First-principles data

At the r2SCAN+D3(BJ) level, ZrSe<sub>5</sub> [Cmcm] shows a formation energy per atom of -0.79 eV/atom.
According to r2SCAN+rVV10, Ti6NiAg3Al2 [I4mm] (remark: doubtful: the cells may be in different spin or electronic states, so their differences needn't come from the stated change) has an alloy formation enthalpy from the P4/mmm parent compounds Ti<sub>3</sub>Ni<sub>2</sub>Al and Ti<sub>3</sub>Ag<sub>2</sub>Al of 53.42 meV per atom.
At the PBEsol level, MnCo2Ge [I4/mmm] shows a C<sub>13</sub> of 184.2 GPa, a C<sub>33</sub> of 310.4 GPa, a C<sub>44</sub> of 144.4 GPa, a highest spin magnetic moment among all atomic sites of 2.984 μ_B, a Poisson's ratio (Voigt–Reuss–Hill average) of 0.302 and a longitudinal sound speed in the polycrystalline material of 6.348 km s⁻¹. In experiments on MnCo2Ge (L21, Fm-3m), the ordered moment is 3.6 μB (for Mn).
According to EV93, neutral antisite aluminum on the arsenic sublattice (site 1 of 6) in Al<sub>5</sub>In<sub>2</sub>As<sub>6</sub>Sb [Cm] (42-atom cell) (remark: doubtful: the moment doesn't fit the electron count, so bands are partly filled on this k-mesh) has a cell spin magnetic moment of 1.453 μ_B and a highest spin magnetic moment among all atomic sites of 0.115 μ_B.
According to AM05, a hafnium substitutional on niobium in InCuRhNb [F-43m] (1 in 8) (remark: doubtful: it includes the strain energy of another functional's geometry) has a substitution energy E<sub>sub</sub> of -0.86 eV.
According to LDA, a (001)-oriented film of CuAg<sub>4</sub> (about 11 Å thick ({103} on the underlying tetragonal axes), with Zn for the outermost Ag) has a computed bandgap of 0.00 eV.
At the PBEsol level, an In<sub>3</sub>Te<sub>2</sub>(11-20) slab [R-3m] (8.6 Å film) shows a specific surface energy of 0.35 J/m^2.
At the HSE06 level, an iron substitutional on copper in CuPt<sub>7</sub> [Fm-3m] (1 in 4) (remark: doubtful) shows an electronic DOS in a window of about ±0.4 eV centered on the Fermi energy of 0.641 states/eV per atom and a cell spin magnetic moment of 15.81 μ_B.
At the PBEsol level, SnGa<sub>8</sub>Fr<sub>6</sub> [Cm] (far pair) shows a computed E<sub>LUMO</sub> − E<sub>HOMO</sub> of 0.000 eV.
At the r2SCAN+SOC level, a boron substitutional on carbon (site 3 of 3) in Sn<sub>3</sub>Si<sub>4</sub>C<sub>3</sub> [P1] (1 in 9) shows an electronic DOS in a window of about ±0.4 eV centered on the Fermi energy of 0.115 states/eV per atom.
According to r²SCAN, a neutral titanium self-interstitial in ordered Zr<sub>0.5</sub>Ti<sub>0.5</sub>Sb [P2<sub>1</sub>] (32-atom cell) has a maximum atomic displacement in the host lattice of 0.598 Å.
According to r²SCAN, a germanium substitutional on silicon (site 2 of 4) in Mo<sub>3</sub>Ti<sub>4</sub>HfSi<sub>8</sub> [Pmm2] (1 in 16) has an electronic DOS in a window of about ±0.4 eV centered on the Fermi energy of 0.503 states/eV per atom.